{"formula": "W5Si3-type Cr₅Si₃", "xc": "AM05", "spin magnetic moment μS on the chromium atom [Bohr magnetons]": 0.00, "spin magnetic moment μS on the silicon atom [Bohr magnetons]": 0.00}